According to HSE, cubic CN in No. 216 (remark: doubtful: it includes the strain energy of another functional's geometry) has a relative total energy (Pnnm phase taken as zero) of 2294 meV/atom.